Calculations on Y₄Pd₃Pt in Pm with r²SCAN yield a resistivity times mean free path along worst axis of 23.5 ×10⁻¹⁶ Ω m².